harmonic transition-state theory on RPBE//rev-vdW-DF2 predicts that the transfer of one hydrogen atom from CH3CH(CH3)OH* to the surface, leaving CH3CH(CH3)O*, on Mo(110) initially covered with 2.3 Cp rings/nm² (A = 1.75 nm²) (remark: any barrier to entering the layer is left out; may be too fast, as any rise to the separated fragments isn't counted) has a log₁₀ of the reaction probability per gas-surface collision at 300 °C, without blocking by the layer of -10.5. harmonic transition-state theory on r²SCAN+rVV10//rev-vdW-DF2 predicts that the reaction Ru(Me-amd)2(CO)2* → Ru(Me-amd)2(CO)* + CO* on Ru(0001) precovered with 5.0 CH3 per nm² (1.59 nm² cell, Me-amd: N,N'-dimethylacetamidinate) (remark: the same calculation in rev-vdW-DF2 missed its lab check on clean surfaces' barriers; any barrier to entering the layer is left out; may be too fast, as any rise to the separated fragments isn't counted) has a log₁₀ of the reaction probability per gas-surface collision at 300 °C, without blocking by the layer of 0.0.